[DFT-PBEsol] silica (Fddd): calculated electronic band gap = 5.6 eV [observed: SiO2 (α-quartz, P3121): band gap 8.9 eV]
[DFT-PBE] Co3ZnF8 (P2/m), +1.5% [010] uniaxial strain: magnetization M = 0.8 μB/atom